DFT results

1. hydroxylated (0001) surface of wurtzite ZnO with 5.6 bridging OH groups per nm², band of the antisymmetric Mo-O stretch of O bonded to Mo and Zn (one mode per cell) at the reacting site after the step O-H* + MoO2Cl2 → O-MoO2Cl* + HCl, simulation cell of 1.1 nm²: r²SCAN+rVV10 (remark: such values missed their lab check in r2SCAN+rVV10; the slab has an unscreened polarization field; the product may have lower forms) band position (harmonic approximation) 821 cm⁻¹, harmonic wavenumber ν̃ of the deuterated analogue (D instead of H) 823 cm⁻¹
2. hydroxylated monoclinic HfO2(-111), with 2.3 terminal OH and 2.3 bridging OH per nm², band of the antisymmetric Hf-O stretch of O bonded to two Hf (mixed with the antisymmetric Hf-O stretch of O bonded to three Hf; one mode per cell) at the reacting site after the step (O)2HfCl2* + H2O → (O)2HfCl(OH)* + HCl (earlier: HfCl4 binds at O-H and loses Cl as HCl, then the grafted group loses Cl as HCl to another O-H), 1.3 nm² cell: GGA-PBEsol (remark: such values missed their lab check in r2SCAN+rVV10; the product may have lower forms) band position (harmonic approximation) 709 cm⁻¹
3. germanium (Ge), complex formed by an interstitial H atom and a substitutional C atom, at the measured lattice, charge -1, C3v symmetry, local vibrational mode: the 2nd highest of 4, a bend or wag of H across its bond to C, 2-fold degenerate: RPBE ω_harm (64-site cell, 1 k-point) 1019 cm⁻¹
4. hydroxylated α-Al2O3(0001), with 15.3 bridging OH per nm², band of the O-H stretch of OH bonded to Hf (one mode per cell) at the reacting site after the step O-HfCl3* + H2O → O-HfCl2(OH)* + HCl (earlier: HfCl4 binds at O-H and loses Cl as HCl), 1.4 nm² cell: rev-vdW-DF2 (remark: such values missed their lab check in r2SCAN+rVV10; the product may have lower forms) band position (harmonic approximation) 3724 cm⁻¹